Computed values

Within r2SCAN meta-GGA, NiCo5Pd2 in P3m1 (+3% biaxial strain parallel to (0001), zero out-of-plane strain) is found to have a density of states within about 0.2 eV of the Fermi level of 0.846 states/eV per atom, a spin polarisation near the Fermi level of -64.74 % and a largest spin moment on one atom of 2.062 μB.

Within DFT-LDA, CuInO2 (copper indium oxide) in R3m is found to have a density of states within about 0.2 eV of the Fermi level of 0.351 states/eV per atom and a mean Fermi velocity of 1.901 10⁵ m/s.

CuSbTe2 (copper antimony ditelluride) in R-3m was studied in WC, where its density of states within about 0.2 eV of the Fermi level equals 0.337 states/eV per atom and its mean Fermi velocity equals 8.395 10⁵ m/s.

Ga3AsSb2 in P3m1 (uniaxially strained by +3.6% along [1-100]) was studied in DFT-LDA, where its density of states within about 0.2 eV of the Fermi level equals 0.032 states/eV per atom, its energy relative to the unstrained cell equals 9.198 meV/atom and its uniaxial stress, positive in tension equals 3.190 GPa.

C40 tantalum disilicide in P6422 was studied in SCAN, where its density of states within about 0.2 eV of the Fermi level equals 0.336 states/eV per atom.

Within DFT (PBEsol), ZrCl3 in P63/mcm (-2% biaxial strain in the (11-20) plane) (remark: doubtful) is found to have a density of states within about 0.2 eV of the Fermi level of 0.385 states/eV per atom.

Within vdW-DF, TaOS in Pmn21 is found to have a density of states within about 0.2 eV of the Fermi level of 0.505 states/eV per atom.

Within r2SCAN meta-GGA, CoPdGe2 in P21 (-3% biaxial strain in the (001) plane) is found to have a density of states within about 0.2 eV of the Fermi level of 0.468 states/eV per atom.